Simulation summary

r2SCAN+rVV10 predicts that Br2 K2 O1 Rb2 [I4/mmm] has a bulk elastic modulus of 19 GPa.

r2SCAN+D4 gives Bi2 S3 Sb2 [R-3m] a bulk elastic modulus of 32 GPa.

DFT-r2SCAN gives Co25Ni4 [I-43m] a bulk elastic modulus of 213 GPa.

DFT-PBEsol predicts that Ca2In [Pnma] has a bulk elastic modulus of 30 GPa.

r2SCAN+U predicts that Ba1 Cu2 O2 [I4_1/amd] has a bulk elastic modulus of 76 GPa.

r2SCAN+rVV10 predicts that K2 Pb1 Te2 [C2/c] has a bulk elastic modulus of 16 GPa.

DFT-r2SCAN gives Hf5 N6 Zr1 [P3m1] a bulk elastic modulus of 273 GPa.

DFT-r2SCAN predicts that C1 O2 Ti3 [Fddd] has a bulk elastic modulus of 230 GPa.